Computed values

At the r²SCAN level, Pt4Sb in I4/m shows a formation energy from the elements of -0.1 eV/atom.

According to PET-OMat-S (machine-learned potential), Al2PtPd in P4/mmm has a formation energy from the elements of -0.9 eV/atom.